Calculated properties

1. La$_8$PdGe$_5$ (space group I$\bar{4}$): r²SCAN number of electrons in occupied 4s states per Ge atom 1.4, germanium 4s band centre (filled states only, Fermi level at zero) -7.67 eV, number of electrons in occupied 4p states per Ge atom 3.0, germanium 4p band centre (filled states only, Fermi level at zero) -1.47 eV
2. Rh2AuSn2 (space group P4/mbm): r²SCAN number of electrons in occupied 4d states per Rh atom 8.5, rhodium 4d band centre (filled states only, Fermi level at zero) -2.72 eV, number of electrons in occupied 5d states per Au atom 9.7, gold 5d band centre (filled states only, Fermi level at zero) -4.22 eV, number of electrons in occupied 5s states per Sn atom 1.3, tin 5s band centre (filled states only, Fermi level at zero) -8.39 eV
3. EuPdGa$_3$ (space group Cmcm): r²SCAN number of electrons in occupied 4s states per Ga atom 1.0, gallium 4s band centre (filled states only, Fermi level at zero) -6.43 eV, number of electrons in occupied 4p states per Ga atom 2.0, gallium 4p band centre (filled states only, Fermi level at zero) -3.14 eV
4. RaGa2Po4 (space group I422): r²SCAN+rVV10 number of electrons in occupied 4s states per Ga atom 1.2, occupied Ga 4s band center relative to the valence band maximum -6.18 eV, number of electrons in occupied 4p states per Ga atom 1.8, occupied Ga 4p band center relative to the valence band maximum -4.31 eV, number of electrons in occupied 6p states per Po atom 4.5, occupied Po 6p band center relative to the valence band maximum -1.87 eV